Q: What does PET-OMat-S (machine-learned potential) give for CrNbC2 (#187)?
A: The C44 is 177.6 GPa, the Poisson's ratio (Voigt–Reuss–Hill average) is 0.231, the polycrystalline longitudinal sound velocity is 8.771 km s⁻¹, the polycrystalline transverse sound velocity is 5.186 km s⁻¹ and the θD^el is 794.3 K.

Task: estimate the PET-OMat-S (machine-learned potential) result for Nb3V2N5 (R-3m).
Answer: C44 159.8 GPa